| compound | case | functional | computed energy gap [eV] | measured |
|---|---|---|---|---|
| orthorhombic TiBaO<sub>3</sub> | +3% uniaxial strain along [100] | HSE06 | 3.56 | unstrained TiBaO3 (perovskite, P4mm): band gap = 3.3 eV (approximate) |